- tetragonal LiAg$_3$ (I4/mmm): phonons alone in r2SCAN, at 300 K r2SCAN electron mean free path at room temperature 27.3 nm
- hexagonal Ba$_2$Cd$_6$Sn$_3$ (P$\bar{6}$2m): phonons alone in r2SCAN, at 300 K r2SCAN electron mean free path at room temperature 4.3 nm